compound & system & theory & remark & bulk-normalized polar displacement at the slab center (component along the bulk polarization) [%] & in-plane polar displacement of cations relative to anions at the film centre (magnitude) [Å] & cation off-centring towards the positive face, measured relative to the anions at the film centre [Å] \\
\hline
Pca2_1 HfO2 (111) slab in vacuum (4 cation layers) & P along c, adsorption of 1 OH⁻ on the P+ surface and 1 H⁺ on the P− surface per 45 Å² & r2SCAN+rVV10 & not checked against measurements & 106 & 0.239 & 0.188 \\